{"formula": "AlRu2Nb", "sg": "P4/mmm", "xc": "GGA-PBEsol", "heat of formation [eV per atom]": -0.58}
{"formula": "Ir2Ta3Zr3", "sg": "R32", "xc": "vdW-DF-cx", "remark": "doubtful: it includes the strain energy of another functional's geometry", "heat of formation [eV per atom]": -0.42}
{"formula": "C11b AlCr2", "sg": "I4/mmm", "xc": "AM05", "heat of formation [eV per atom]": -0.12, "experiment": "formation enthalpy = -32.7 kJ/mol (C11)"}
{"formula": "ScInN2", "sg": "Pmm2", "case": "3 + 3 superlattice", "xc": "SevenNet-0 (machine-learned potential)", "heat of formation [eV per atom]": -0.82}
{"formula": "La2CoPdGe4Si2", "sg": "P4mm", "case": "2 + 2 superlattice", "xc": "HSE", "remark": "doubtful: it includes the strain energy of another functional's geometry", "heat of formation [eV per atom]": -0.65}
{"formula": "NbTaN2", "sg": "Pmma", "case": "m/n superlattice, m = 1, n = 1", "xc": "PET-OMat-S (machine-learned potential)", "heat of formation [eV per atom]": -1.09}
{"formula": "Pb2Si5Ge5", "sg": "P-1", "case": "2 + 2 superlattice", "xc": "PET-OMat-S (machine-learned potential)", "heat of formation [eV per atom]": 0.18}
{"formula": "Pb3Fe2Mn4Ge3", "sg": "Pmma", "case": "m/n superlattice, m = 2, n = 2", "xc": "r²SCAN", "remark": "doubtful: it includes the strain energy of another functional's geometry", "heat of formation [eV per atom]": 0.18}
{"formula": "D022 TaAl3", "sg": "I4/mmm", "xc": "GGA-PBEsol", "heat of formation [eV per atom]": -0.32, "experiment": "formation enthalpy = -26.1 kcal/mol, or -0.283 eV/atom (298 K)"}
{"formula": "Ge4N4SO", "sg": "Cm", "xc": "SevenNet-l3i5 (machine-learned potential)", "heat of formation [eV per atom]": -0.34}
{"formula": "Fe2CoMn", "sg": "P4/mmm", "case": "m/n superlattice, m = 2, n = 2", "xc": "GGA-PBEsol", "heat of formation [eV per atom]": 0.05}
{"formula": "Zn2Ni2SrBaSi2Ge2", "sg": "C222", "case": "m/n superlattice, m = 1, n = 1", "xc": "r2SCAN+rVV10", "heat of formation [eV per atom]": -0.42}
{"formula": "IrRuGaTi", "sg": "R-3m", "case": "m/n superlattice, m = 4, n = 4", "xc": "GGA-PBEsol", "heat of formation [eV per atom]": -0.67}
{"formula": "V4Hf2AsP", "sg": "Amm2", "case": "m/n superlattice, m = 1, n = 1", "xc": "GGA-PBEsol", "heat of formation [eV per atom]": -0.69}
{"formula": "Zr2Cu2AgNaS6", "sg": "Amm2", "case": "m/n superlattice, m = 1, n = 1", "xc": "GGA-PBEsol", "heat of formation [eV per atom]": -1.04}
{"formula": "Ca2SnPbAsP", "sg": "Pm", "case": "2 + 2 superlattice", "xc": "PET-OMAD-S (machine-learned potential)", "heat of formation [eV per atom]": -0.70}
{"formula": "LaCl2I", "sg": "P21/m", "xc": "GGA-PBEsol", "heat of formation [eV per atom]": -2.27}
{"formula": "SrMg2P2", "sg": "I4/mmm", "xc": "HSE", "heat of formation [eV per atom]": -0.94}
{"formula": "MnCuNaTeSe", "sg": "P3m1", "case": "m/n superlattice, m = 2, n = 2", "xc": "BEEF-vdW", "heat of formation [eV per atom]": -0.50}
{"formula": "LaFeGe3", "sg": "I4mm", "xc": "r²SCAN", "remark": "doubtful: it includes the strain energy of another functional's geometry", "heat of formation [eV per atom]": -0.44}
{"formula": "Au2KCsCl8", "sg": "P-1", "case": "m/n superlattice, m = 2, n = 2", "xc": "GGA-PBEsol", "heat of formation [eV per atom]": -0.99}
{"formula": "In3Al3Os2Hf4", "sg": "P-6m2", "case": "m/n superlattice, m = 1, n = 1", "xc": "GGA-PBEsol", "heat of formation [eV per atom]": -0.25}
{"formula": "Cr3N", "sg": "P6322", "xc": "MACE-MPA-0 (machine-learned potential)", "heat of formation [eV per atom]": -0.26}
{"formula": "NiAu2Zn", "sg": "P4/mmm", "xc": "RPA@r2SCAN", "heat of formation [eV per atom]": -0.17}